Simulation summary

r²SCAN predicts that a random solid solution of Sr2Ru0.267Rh0.733O4 (space group I4/mmm) has a mean sizes of spin moments in atomic spheres (Rh) of 0.40 μB, a mean sizes of spin moments in atomic spheres (Ru) of 1.39 μB and a mean sizes of spin moments in atomic spheres (O) of 0.09 μB.

r²SCAN with HSE06 band edges predicts that a Te interstitial in Sr2TeF2 (space group I4/mmm) (remark: further charges may be stable) has a transition level above valence band (-1/-2) of 2.92 eV and a transition level below conduction band (-1/-2) of 0.20 eV.

r²SCAN with HSE06 band edges gives As on S's site in KPt2S3 (space group R-3m) a transition level above valence band (+1/0) of 0.59 eV, a transition level below conduction band (+1/0) of 1.53 eV, a transition level above valence band (0/-1) of 1.08 eV and a transition level below conduction band (0/-1) of 1.04 eV.

r²SCAN+rVV10 with HSE06 band edges predicts that a vacancy on the Te sublattice in AgGaTe2 (silver gallium ditelluride) (space group I-42d) (at the allowed chemical potentials that minimize its formation energy) has a formation energy with Fermi level at valence band top (charge +2) of 1.87 eV, a formation energy with Fermi level at valence band top (charge +1) of 2.52 eV, a formation energy with Fermi level at valence band top (charge 0) of 1.95 eV, a formation energy with Fermi level at valence band top (charge -1) of 2.58 eV and a formation energy with Fermi level at valence band top (charge -2) of 3.39 eV.